the reaction Ru(C6H6)(chd)* → Ru(cyclo[CCHCHCHCHCH])(chd)* + H* on Ru(0001) precovered with 3.8 CO per nm², 1.59 nm² cell, chd: 1,3-cyclohexadiene | harmonic transition-state theory on rev-vdW-DF2 (remark: this method missed its lab check on clean surfaces' barriers; any barrier to entering the layer is left out) | decadic logarithm of the reactive sticking coefficient at 300 °C in the absence of blocking by the layer: 0.0
surface reaction (CH3)3CNH2_ads → CH3C(CH2)(CH3)NH2_ads + H_ads on Ir(111) with 11.6 × 10¹⁴ cm⁻² of preadsorbed F, 1.03 nm² cell | harmonic transition-state theory on optB88-vdW//rev-vdW-DF2 (remark: the same calculation in rev-vdW-DF2 missed its lab check on clean surfaces' barriers; any barrier to entering the layer is left out; may be too fast, as any rise to the separated fragments isn't counted) | decadic logarithm of the reactive sticking coefficient at 300 °C in the absence of blocking by the layer: 0.0
AlH2(Me-amd)* decomposition to AlH2* and Me-amd* on Rh(111), Me-amd: N,N'-dimethylacetamidinate | harmonic transition-state theory on optB88-vdW//rev-vdW-DF2 (remark: the same calculation in rev-vdW-DF2 missed its lab check on barriers) | common logarithm of the reaction probability per molecule striking the surface from the gas at 300 °C: 0.0
surface reaction MoOCl4_ads → MoCl4_ads + O_ads on Mo(110) with 10.7 × 10¹⁴ cm⁻² of preadsorbed Si, 1.12 nm² cell | harmonic transition-state theory on r2SCAN+rVV10//rev-vdW-DF2 (remark: the same calculation in rev-vdW-DF2 missed its lab check on clean surfaces' barriers; may be too fast, as any rise to the separated fragments isn't counted) | common logarithm of the reaction probability per molecule striking the surface from the gas at 300 °C: 0.0
dissociation of Si3H8* into SiH3SiHSiH3* and H* on the Si-terminated (112) surface of tetragonal MoSi2 precovered with 16.9 Si/nm², 1.24 nm² cell | harmonic transition-state theory on rev-vdW-DF2 (remark: this method missed its lab check on clean surfaces' barriers; the layer has a lower arrangement that the search missed; the surface itself rearranges; counts from the reactant's rearranged layer) | common logarithm of the reaction probability per molecule striking the surface from the gas at 300 °C: -2.6
reaction AlH3(N(CH3)3)* → AlH3* + N(CH3)3* on Al-terminated θ-CuAl2(001) precovered with 21.9 Cu per nm², 1.46 nm² cell | harmonic transition-state theory on r2SCAN+rVV10//rev-vdW-DF2 (remark: the same calculation in rev-vdW-DF2 missed its lab check on clean surfaces' barriers; the layer has a lower arrangement that the search missed; the barrier may be far too high, as the path may not begin at the reactant's lowest pose; the surface itself rearranges; counts from the reactant's rearranged layer; the top may be too high, as its layer is in a higher form than the reactant's; the layer is metastable; may be too fast, as any rise to the separated fragments isn't counted) | common logarithm of the reaction probability per molecule striking the surface from the gas at 300 °C: 0.0